{"compound": "diffusion of the pair of substitutional Ti and a vacancy on Rh sites along the Σ5 (310)[001] symmetric tilt grain boundary in CsCl-type RhAl", "method": "RPBE", "remark": "not checked against measurements; not relaxed in its magnetic state", "segregation energy relative to the same defect in bulk RhAl (negative = favourable) [eV]": -1.52}